{"compound": "interstitial H in amorphous In-Sn-O with an In/Sn atomic ratio of 5/1", "method": "DD-PBE0", "remark": "a learned potential made the glass; not checked against measurements; leaves out levels buried in the valence band; some of its traps are shallow in r2SCAN, and may ionise in a larger cell", "std. dev. over sites of the occupied Kohn-Sham defect eigenvalue, charge -1, hydroxyl adjacent to two trapped electrons [eV]": 0.29}